First-principles data

With r2SCAN+rVV10, we obtain for the 4-cation-layer unsupported (101) slab of anatase TiO₂ (space group I41/amd) (2×1 cell, with 5 H2O taken up on each face per 39 Å² cell) (remark: not checked against measurements; these methods wrongly put other TiO2 phases below rutile) a ΔE vs. bulk rutile (P42/mnm) + free H₂O at 0 K of -311.2 meV per cation and a ΔE_bulk of the parent crystal vs. rutile (P42/mnm) of -4.3 meV per cation.